Simulation summary

We ran transition-state theory on optB88-vdW//r2SCAN+rVV10 (no better than guessing on published processes) on the initial uptake of methoxo(methyl)bis(methylcyclopentadienyl)hafnium after the inhibitor pyridine (100 Pa; a layer with a one-molecule gap in each cell wherever it stays) on pair of bare Cu(111) and, as its reference, amorphous HfO₂ with 6.7 OH/nm² (precursor at 10 Pa) (remark: r2SCAN+rVV10 missed its lab check on sticking probabilities; first steps on ideal surfaces, not a film's selectivity; one patch of a glass that a learned potential made; the limits are for a further step that takes 1 s or no time; this approach missed its lab check on selectivity; uptake on Cu(111) may be too low; uptake on HfO2 may be too low) and found that its minimum log10 ratio of the uptake rate on Cu(111) to that on HfO₂ at 150 °C is -10.3, its minimum log10 ratio of the uptake rate on Cu(111) to that on HfO₂ at 250 °C is -9.7, its minimum log10 ratio of the uptake rate on Cu(111) to that on HfO₂ at 350 °C is -6.5, its upper bound of log_10(r_Cu(111)/r_HfO₂), r = uptake rate, at 150 °C is -1.0, its upper bound of log_10(r_Cu(111)/r_HfO₂), r = uptake rate, at 250 °C is -0.9 and its upper bound of log_10(r_Cu(111)/r_HfO₂), r = uptake rate, at 350 °C is -0.9.